Simulation summary

Calculations on NbRhP (Pnma) (r2SCAN-relaxed structure, b < a < c) with r2SCAN + spin-orbit coupling + Boltzmann transport with a constant relaxation time (remark: the same calculation in r2SCAN missed its lab check on Hall coefficients for a constant mean free path; a component's sign depends on the scattering that is assumed) yield a low-field ordinary Hall constant at 295 K for a field applied along the a direction (positive if hole-like) of 0.135 ×10⁻¹⁰ m³/C, a weak-field ordinary Hall coefficient at 295 K with the magnetic field along the b axis of -4.00 ×10⁻¹⁰ m³/C, a low-field ordinary Hall coeff. (295 K, B ∥ c, n-type negative) of 0.822 ×10⁻¹⁰ m³/C and a directionally averaged low-field Hall coefficient R0 at T = 295 K of -1.02 ×10⁻¹⁰ m³/C.

With PBEsol + Boltzmann transport with a constant relaxation time, we obtain for La5Cu4P4O4Cl2 (I4/mmm) (r2SCAN lattice parameters and atomic positions) (remark: the same calculation in r2SCAN missed its lab check on Hall coefficients for a constant mean free path; a component's sign depends on the scattering that is assumed; may not be converged; so anisotropic that a polycrystal's value can lie far from the mean; numerically unsure, as it hardly conducts in one direction) a low-field ordinary Hall constant at 295 K for a field applied along the a direction (positive if hole-like) of 69.6 ×10⁻¹⁰ m³/C, a low-field ordinary Hall coeff. (295 K, B ∥ c, n-type negative) of -2.31 ×10⁻¹⁰ m³/C and a directionally averaged low-field Hall coefficient R0 at T = 295 K of 45.6 ×10⁻¹⁰ m³/C.

Calculations on L12 TiIr3 (Pm-3m) (r2SCAN lattice parameters and atomic positions) with r2SCAN + Boltzmann transport with a constant mean free path (remark: this method missed its lab check) yield a weak-field ordinary Hall coefficient at 295 K of 1.78 ×10⁻¹⁰ m³/C.

With PBEsol + Boltzmann transport with a constant mean free path, we obtain for IrTe2 (C2) (r2SCAN-relaxed structure, b < a < c) (remark: the same calculation in r2SCAN missed its lab check; without dispersion, so weakly bound layers or chains may lie too far apart; the mean Hall coefficient's sign depends on the scattering that is assumed; so anisotropic that a polycrystal's value can lie far from the mean) a directionally averaged low-field Hall coefficient R0 at T = 295 K of 4.99 ×10⁻¹⁰ m³/C.

With HSE06 + Boltzmann transport with a constant mean free path, we obtain for La3TiBi5 (P63/mcm) (r2SCAN structure) (remark: the same calculation in r2SCAN missed its lab check; without dispersion, so weakly bound layers or chains may lie too far apart; the mean Hall coefficient's sign depends on the scattering that is assumed; so anisotropic that a polycrystal's value can lie far from the mean) a low-field ordinary Hall constant at 295 K for a field applied along the a direction (positive if hole-like) of 6.29 ×10⁻¹⁰ m³/C, a low-field ordinary Hall coeff. (295 K, B ∥ c, n-type negative) of -20.2 ×10⁻¹⁰ m³/C and a directionally averaged low-field Hall coefficient R0 at T = 295 K of -2.54 ×10⁻¹⁰ m³/C.

Calculations on Nb4CuSi (P4/mcc) (r2SCAN lattice parameters and atomic positions) with r2SCAN + Boltzmann transport with a constant relaxation time (remark: this method missed its lab check on Hall coefficients for a constant mean free path; the mean Hall coefficient's sign depends on the scattering that is assumed; so anisotropic that a polycrystal's value can lie far from the mean) yield a low-field ordinary Hall constant at 295 K for a field applied along the a direction (positive if hole-like) of -2.90 ×10⁻¹⁰ m³/C, a low-field ordinary Hall coeff. (295 K, B ∥ c, n-type negative) of 0.577 ×10⁻¹⁰ m³/C and a directionally averaged low-field Hall coefficient R0 at T = 295 K of -1.74 ×10⁻¹⁰ m³/C.

Calculations on AuCu3-type ScGa3 (r2SCAN lattice parameters and atomic positions) with r2SCAN + Boltzmann transport with a constant mean free path (remark: this method missed its lab check) yield a weak-field ordinary Hall coefficient at 295 K of -1.69 ×10⁻¹⁰ m³/C.

With r2SCAN + spin-orbit coupling + Boltzmann transport with a constant mean free path, we obtain for MoSn2 (P6222) (r2SCAN structure) (remark: the same calculation in r2SCAN missed its lab check; so anisotropic that a polycrystal's value can lie far from the mean) a low-field ordinary Hall constant at 295 K for a field applied along the a direction (positive if hole-like) of 12.5 ×10⁻¹⁰ m³/C, a low-field ordinary Hall coeff. (295 K, B ∥ c, n-type negative) of -10.4 ×10⁻¹⁰ m³/C and a directionally averaged low-field Hall coefficient R0 at T = 295 K of 4.88 ×10⁻¹⁰ m³/C.

With r2SCAN + spin-orbit coupling + Boltzmann transport with a constant mean free path, we obtain for CrB-type NbB (at the r2SCAN equilibrium geometry, lattice constants ordered c < a < b) (remark: the same calculation in r2SCAN missed its lab check) a low-field ordinary Hall constant at 295 K for a field applied along the a direction (positive if hole-like) of -5.38 ×10⁻¹⁰ m³/C, a weak-field ordinary Hall coefficient at 295 K with the magnetic field along the b axis of -3.85 ×10⁻¹⁰ m³/C, a low-field ordinary Hall coeff. (295 K, B ∥ c, n-type negative) of -8.47 ×10⁻¹⁰ m³/C and a directionally averaged low-field Hall coefficient R0 at T = 295 K of -5.90 ×10⁻¹⁰ m³/C.

Calculations on Hf5Rh2In4 (Pbam) (at the r2SCAN equilibrium geometry, lattice constants ordered c < a < b) with HSE06 + Boltzmann transport with a constant mean free path (remark: the same calculation in r2SCAN missed its lab check; the mean Hall coefficient's sign depends on the scattering that is assumed; may not be converged; so anisotropic that a polycrystal's value can lie far from the mean) yield a low-field ordinary Hall constant at 295 K for a field applied along the a direction (positive if hole-like) of -5.62 ×10⁻¹⁰ m³/C, a weak-field ordinary Hall coefficient at 295 K with the magnetic field along the b axis of -5.12 ×10⁻¹⁰ m³/C, a low-field ordinary Hall coeff. (295 K, B ∥ c, n-type negative) of 1.08 ×10⁻¹⁰ m³/C and a directionally averaged low-field Hall coefficient R0 at T = 295 K of -3.22 ×10⁻¹⁰ m³/C.

Calculations on SrAu2Ge2 (I4/mmm) (r2SCAN lattice parameters and atomic positions) with PBEsol + Boltzmann transport with a constant relaxation time (remark: the same calculation in r2SCAN missed its lab check on Hall coefficients for a constant mean free path) yield a low-field ordinary Hall constant at 295 K for a field applied along the a direction (positive if hole-like) of 2.57 ×10⁻¹⁰ m³/C, a low-field ordinary Hall coeff. (295 K, B ∥ c, n-type negative) of -1.55 ×10⁻¹⁰ m³/C and a directionally averaged low-field Hall coefficient R0 at T = 295 K of 1.20 ×10⁻¹⁰ m³/C.

Calculations on Y11Ni4In9 (Cmmm) (at the r2SCAN equilibrium geometry, lattice constants ordered c < a < b) with PBEsol + Boltzmann transport with a constant relaxation time (remark: the same calculation in r2SCAN missed its lab check on Hall coefficients for a constant mean free path; the mean Hall coefficient's sign depends on the scattering that is assumed; so anisotropic that a polycrystal's value can lie far from the mean) yield a low-field ordinary Hall constant at 295 K for a field applied along the a direction (positive if hole-like) of -3.39 ×10⁻¹⁰ m³/C, a weak-field ordinary Hall coefficient at 295 K with the magnetic field along the b axis of -3.04 ×10⁻¹⁰ m³/C, a low-field ordinary Hall coeff. (295 K, B ∥ c, n-type negative) of 4.21 ×10⁻¹⁰ m³/C and a directionally averaged low-field Hall coefficient R0 at T = 295 K of -0.738 ×10⁻¹⁰ m³/C.